DFT results

According to GGA-PBEsol, the (100) surface of Hf5ZrN6 in C2/m (20.3 Å film) has a work function of 2.40 eV.

According to GGA-PBE, Al substituting for Si (AlSi) (site 2 of 3) in a sheet of HSi3 (1 in every 24 substituted) (remark: doubtful) has a work function of 4.80 eV.

According to GGA-PBE, the (100) surface of orthorhombic TaNbN2 (tantalum niobium nitride) in #44 (slab thickness = 4.4 Å) has a work function of 4.01 eV.

According to GGA-PBEsol, the (001) B31 NiSi surface (slab thickness = 8.4 Å) has a work function of 4.59 eV. Experimentally, NiSi (Pnma) has a work function of 4.7 eV.